Simulation summary

When HgNa<sub>2</sub>GeSe<sub>4</sub> in I-4, no. 82 is calculated with DFT (r2SCAN), the E<sub>form</sub> is -0.7 eV/atom.
When PtP2 in C2/c is calculated with hybrid DFT (HSE06), the calculated lowest direct bandgap is 0.87 eV, the crystallographic density D<sub>x</sub> is 8.47 g/cm3 and the energy relative to competing phases is 104 meV/atom. In the lab, PtP2 (Pa-3) shows a density of 9.238 g/cm³ (300 K).
We ran r2SCAN+rVV10, harmonic on AgGaS<sub>2</sub>O<sub>8</sub> in C2/m, no. 12 and found that its lowest zone-center optical phonon frequency from r2SCAN (imaginary modes shown as negative) is 58 cm-1, its highest optical phonon frequency at the Gamma point calculated with r2SCAN without LO/TO splitting is 1286 cm-1, its lowest wavenumber of the cell-doubling phonons calculated with r2SCAN (negative if imaginary) is 10 cm-1 and its highest phonon frequency calculated with r2SCAN is 1297 cm-1.
We ran DFT (r2SCAN) on the (001) surface of CaCoN in P42/mmc and found that its surface energy is 1.4 J m⁻².